DFT results

Q: What does HISS give for O-deficient site (V_O) with 2 F added, close to the a-Al<sub>2</sub>O<sub>3</sub>/a-In<sub>3</sub>GaZn<sub>2</sub>O<sub>8</sub> interface (6.7 Å into the amorphous In3GaZn2O8 from interface 2) (remark: one site in one model; shallow levels aren't counted)?
A: The most stable charge state over the full E<sub>F</sub> range of the a-In<sub>3</sub>GaZn<sub>2</sub>O<sub>8</sub> bandgap is 0.00 e.